Simulation summary

ordered W0.5Mo0.5Te2 (space group Pmn2_1, No. 31) was studied in optB88-vdW, where its density of electronic states g(E) within roughly 0.4 eV on either side of the Fermi level equals 0.299 states/eV per atom.

ordered Sr2Al1.5Ga1.5 (space group Amm2, No. 38) was studied in PBEsol, where its density of electronic states g(E) within roughly 0.4 eV on either side of the Fermi level equals 0.651 states/eV per atom, its polycrystalline shear modulus in the Voigt-Reuss-Hill approximation equals 25.99 GPa, its Hill Young's modulus EH equals 63.49 GPa, its maximum zone-centre phonon frequency ω_max of the modelled cell equals 299.0 cm^-1, its Hill-averaged Poisson ratio equals 0.222 and its longitudinal sound velocity vl (polycrystalline) equals 4.388 km/s.

Within MS-B86bl, GaAl5 intermetallic (space group P-6m2, No. 187) is found to have a density of electronic states g(E) within roughly 0.4 eV on either side of the Fermi level of 0.374 states/eV per atom.

Cu3SbS4 (space group Pmn2_1, No. 31) was studied in r2SCAN (remark: doubtful: the average over energy may be far from the value at the Fermi level itself, and can even change the other way), where its density of electronic states g(E) within roughly 0.4 eV on either side of the Fermi level equals 0.207 states/eV per atom.

Within TM, TaIr intermetallic (space group Pmma, No. 51) is found to have a density of electronic states g(E) within roughly 0.4 eV on either side of the Fermi level of 0.768 states/eV per atom.

Hf substituting for Sc in ScCuGa2 (space group P4/mmm) (1 in 8) was studied in r2SCAN, where its density of electronic states g(E) within roughly 0.4 eV on either side of the Fermi level equals 0.439 states/eV per atom.

Within TM, titanium zirconium oxide (Ti3ZrO) (space group Pm-3m, No. 221) is found to have a density of electronic states g(E) within roughly 0.4 eV on either side of the Fermi level of 0.889 states/eV per atom.

Within r2SCAN, a germanium dopant on an arsenic site (GeAs) in neptunium monoarsenide (NpAs) (space group Fm-3m, No. 225) (site fraction 1/16) is found to have a density of electronic states g(E) within roughly 0.4 eV on either side of the Fermi level of 0.760 states/eV per atom, a spin polarization near EF of 83.55 %, a net spin magnetization integrated over the cell of 62.17 Bohr magnetons and a largest on-site spin moment of 3.666 Bohr magnetons.

A neutral Ca-on-Pd antisite (site 3 of 4) in Ca2Pd7GaP3 (space group I-4m2) (26-atom cell) was studied in HSE06, where its density of electronic states g(E) within roughly 0.4 eV on either side of the Fermi level equals 0.304 states/eV per atom.

Within LDA, the neutral indium self-interstitial (In(i)) in In2Sb2SeTe5 (space group Cm, No. 8) (calculated in a cell of 30 atoms) is found to have a density of electronic states g(E) within roughly 0.4 eV on either side of the Fermi level of 0.320 states/eV per atom.

A lutetium substitutional (LuSn) in gray tin (elemental tin) (x_Lu = 6.25%) was studied in SCAN, where its density of electronic states g(E) within roughly 0.4 eV on either side of the Fermi level equals 0.341 states/eV per atom.

Sb substituting for Ge in Pt2Ge (space group I4/mmm) (1 in 8) was studied in SCAN+rVV10, where its density of electronic states g(E) within roughly 0.4 eV on either side of the Fermi level equals 0.265 states/eV per atom.

magnesium zirconium nitride (MgZr3N) (space group Pm-3m, No. 221) was studied in HSE06, where its density of electronic states g(E) within roughly 0.4 eV on either side of the Fermi level equals 0.399 states/eV per atom.

calcium cobalt copper oxide (Ca2CoCuO4) (space group Cmmm, No. 65) was studied in PBEsol, where its density of electronic states g(E) within roughly 0.4 eV on either side of the Fermi level equals 0.519 states/eV per atom, its spin polarization near EF equals -52.92 %, its maximum zone-centre phonon frequency ω_max of the modelled cell equals 534.9 cm^-1 and its largest on-site spin moment equals 2.221 Bohr magnetons.

In substituting for As in Cu3AsS4 (space group I-42m) (1 in 4) was studied in r²SCAN+rVV10, where its density of electronic states g(E) within roughly 0.4 eV on either side of the Fermi level equals 0.361 states/eV per atom.

Sc2Rh3Ga intermetallic (space group P-3m1, No. 164) was studied in r²SCAN+SOC, where its density of electronic states g(E) within roughly 0.4 eV on either side of the Fermi level equals 0.284 states/eV per atom.

A neutral N vacancy (site 5 of 6) in HfZrTi4N6 (space group P3m1) (48-atom cell) was studied in r2SCAN, where its density of electronic states g(E) within roughly 0.4 eV on either side of the Fermi level equals 0.388 states/eV per atom.

Sc2Zn2Sn intermetallic (space group P4/mbm, No. 127) was studied in mBEEF, where its density of electronic states g(E) within roughly 0.4 eV on either side of the Fermi level equals 0.491 states/eV per atom.

Within r²SCAN+SOC, BaMg8Al4 intermetallic (space group I4/mmm, No. 139) is found to have a density of electronic states g(E) within roughly 0.4 eV on either side of the Fermi level of 0.361 states/eV per atom.

Zn substituting for Ta in 1T-TaS2 (space group P-3m1) (25% Zn) was studied in r2SCAN, where its density of electronic states g(E) within roughly 0.4 eV on either side of the Fermi level equals 0.272 states/eV per atom.

A magnesium dopant on a tantalum site (MgTa) in 2Ha-tantalum(IV) selenide (site fraction 1/8) was studied in LDA (remark: doubtful: the cells may differ in a second way, such as a distortion that only some of them made, so their differences needn't come from the stated change), where its density of electronic states g(E) within roughly 0.4 eV on either side of the Fermi level equals 0.593 states/eV per atom.

Within r²SCAN+SOC, Pt substituting for Nb (site 2 of 2) in NbSe2 (space group P63/mmc) (1 in 16) (remark: doubtful: the cells may differ in a second way, such as a distortion that only some of them made, so their differences needn't come from the stated change) is found to have a density of electronic states g(E) within roughly 0.4 eV on either side of the Fermi level of 0.488 states/eV per atom.

A titanium dopant on an yttrium site (TiY) in yttrium hafnium phosphide (Y2HfP3) (space group P-3m1, No. 164) (site fraction 1/8) was studied in PBEsol, where its density of electronic states g(E) within roughly 0.4 eV on either side of the Fermi level equals 0.322 states/eV per atom.

calcium lanthanum aluminum nitride (Ca2LaAlN) (space group P4/mmm, No. 123) was studied in v2-sregTM, where its density of electronic states g(E) within roughly 0.4 eV on either side of the Fermi level equals 0.794 states/eV per atom.